Calculated properties

Calculations on the reaction SiH3CH3(g) → SiH2CH3* + H* (dissociative adsorption; SiH2CH3 goes to the Ge atom and H to the B atom) at the two atoms of one dimer (bare Ge and bare B) on clean Ge(001)-(2×1) surface (surface cell area 2.56 nm²) with r2SCAN+rVV10 yield an interatomic distance of the newly created Si-Ge bond in the reaction product of 2.38 angstrom and an interatomic distance of the newly created H-B bond in the reaction product of 1.20 angstrom.
With HSE06 on r2SCAN geometries, we obtain for an O atom (bonded to 1 In, 1 Ga and 1 Zn; 3.47 Å from the defect) at interstitial H (charge -1; as a hydroxyl; nearest metals Ga at 2.4 Å, Ga at 2.5 Å, Zn at 2.5 Å, Ga at 2.6 Å and In at 2.7 Å) in amorphous InGaZnO₄ generated with a cooling rate of 3 K/ps (remark: such values missed their lab check; a learned potential made the glass; metals trap two of the electrons, and in HSE06 such forms are almost never as stable as charge +1; includes a lasting rearrangement of the glass) a ¹⁷O quadrupolar coupling constant C_Q of -4.81 MHz.